First-principles data

| Crystal | Case | Functional | Remark | ΔE of dissociation at 0 K [eV] |
|---|---|---|---|---|
| gas-phase dissociation Al(OiPr)⁺ → Al + OiPr⁺ (rearranged) | - | ωB97M-V//ωB97X-D3(BJ) | not checked against measurements | 2.04 |
| gas-phase dissociation SiEt2Cl⁺ → SiEt2⁺ + Cl | - | ωB97M-V//ωB97X-D3(BJ) | not checked against measurements | 4.87 |
| gas-phase dissociation Ta(NEt)H3⁺ → Ta(NEt)H2 + H⁺ | - | ωB97M-V//ωB97X-D3(BJ) | not checked against measurements | 7.63 |
| the gas-phase dissociation LaFCl2⁺ → LaCl2⁺ + F | - | ωB97M-V//ωB97X-D3(BJ) | not checked against measurements | 2.76 |
| gas-phase dissociation Ir(Me-amd)(CO)2⁻ → Ir(CO)2⁻ + Me-amd | Me-amd: N,N'-dimethylacetamidinato | ωB97M-V//ωB97X-D3(BJ) | not checked against measurements | 2.60 |
| cleavage of free SO₂H₂⁺ into S(O)H₂ and O with the charge retained on the O fragment | - | ωB97M-V//ωB97X-D3(BJ) | not checked against measurements; the ion is at best metastable | 6.41 |
| the gas-phase dissociation InHEt2⁻ → InHEt + C2H5⁻ | - | ωB97M-V//ωB97X-D3(BJ) | not checked against measurements | 3.07 |
| SiF₃⁻ + Br dissociation channel of isolated SiF₃Br⁻ | - | ωB97M-V//ωB97X-D3(BJ) | not checked against measurements | 2.08 |
| the gas-phase dissociation Mo(C6H6)(CO)⁺ → Mo(C6H6)⁺ + CO | - | ωB97M-V//ωB97X-D3(BJ) | not checked against measurements; far from the other functionals | 1.40 |
| RhO⁻ + O dissociation channel of isolated RhO₂⁻ | - | ωB97M-V//ωB97X-D3(BJ) | not checked against measurements; unsure, as CCSD(T) disagrees | 5.26 |
| gas-phase dissociation HfCl4(py)⁺ → HfCl4 + pyridine⁺ | py: pyridine | ωB97M-V//ωB97X-D3(BJ) | not checked against measurements | 0.61 |
| gas-phase dissociation TiCp(OMe)3⁻ → TiCp(OMe)2 + OCH3⁻ | - | ωB97M-V//ωB97X-D3(BJ) | not checked against measurements | 2.59 |
| loss of CO⁺ from gaseous Ru(CO)₃(PF₃)⁺ to leave neutral Ru(CO)₂(PF₃) | - | ωB97M-V//ωB97X-D3(BJ) | not checked against measurements | 8.65 |
| gas-phase dissociation NiCpF⁻ → NiCp⁻ + F | - | ωB97M-V//ωB97X-D3(BJ) | not checked against measurements; the double hybrid and the other functionals disagree; a ground state's spin is unsure | 5.73 |
| gas-phase dissociation Ru(acac)2(CO)2⁻ → Ru(acac)(CO)2⁻ + acac | acac: acetylacetonato | ωB97M-V//ωB97X-D3(BJ) | not checked against measurements | 2.20 |
| gas-phase dissociation InMe2(NCO)⁻ → InMe(NCO)⁻ + CH3 | - | ωB97M-V//ωB97X-D3(BJ) | not checked against measurements | 1.44 |